Calculations on I adsorbed on clean InP(110), coverage 12.2 nm⁻² (1.47 nm² supercell) with r²SCAN+rVV10 (remark: a lower structure may exist; a rebuilt layer, which a real surface needn't reach; from a provisional projection) yield a bond-averaged ICOHP before surface treatment for the retained back bonds to indium of a raised surface phosphorus atom binding 1 added I of -5.07 eV and an average ICOHP of the intact P–In back bonds after modification for a lifted surface P atom bonded to 1 added I of -4.32 eV.